According to r2SCAN+U, V₃O₂F₅ in No. 71 has a constant-volume specific heat (Cv, 298 K) of 0.696 J/(g K).

At the DFT-r2SCAN level, Na3LiZnTeO6 in C2 shows a constant-volume specific heat (Cv, 298 K) of 0.648 J/(g K).

According to r2SCAN+U, CaInVF₆ in No. 149 has a constant-volume specific heat (Cv, 298 K) of 0.613 J/(g K).

At the DFT-r2SCAN level, CsCa(CO3)F in P-62m shows a constant-volume specific heat (Cv, 298 K) of 0.507 J/(g K).

According to DFT-r2SCAN, TlBS₂ in No. 166 has a constant-volume specific heat (Cv, 298 K) of 0.288 J/(g K).

At the DFT-r2SCAN level, ordered Mg₀.₇₅Hg₀.₂₅O in No. 65 shows a constant-volume specific heat (Cv, 298 K) of 0.484 J/(g K).

According to r2SCAN+rVV10, CsFe2S3 in Cmcm has a constant-volume specific heat (Cv, 298 K) of 0.398 J/(g K).

According to DFT-r2SCAN, AgSc₅S₈ in No. 216 has a constant-volume specific heat (Cv, 298 K) of 0.535 J/(g K).

According to DFT-r2SCAN, K2PdF6 in P-3m1 has a constant-volume specific heat (Cv, 298 K) of 0.640 J/(g K).

According to DFT-r2SCAN, ordered Hf₀.₅Ti₀.₅O₂ in No. 1 has a constant-volume specific heat (Cv, 298 K) of 0.386 J/(g K).

According to r2SCAN+rVV10, CsTmCdTe₃ in No. 63 has a constant-volume specific heat (Cv, 298 K) of 0.184 J/(g K).

At the r2SCAN+rVV10 level, KGdTe₂ in No. 166 shows a constant-volume specific heat (Cv, 298 K) of 0.216 J/(g K).

According to DFT-r2SCAN, Mg₄ZrN₄ in No. 2 has a constant-volume specific heat (Cv, 298 K) of 0.691 J/(g K).

At the r2SCAN+rVV10 level, AlOCl in No. 29 shows a constant-volume specific heat (Cv, 298 K) of 0.699 J/(g K).

At the DFT-r2SCAN level, RuO(PO₄) in No. 15 shows a constant-volume specific heat (Cv, 298 K) of 0.538 J/(g K).

At the DFT-r2SCAN level, Sr₄NF₅ in No. 71 shows a constant-volume specific heat (Cv, 298 K) of 0.493 J/(g K).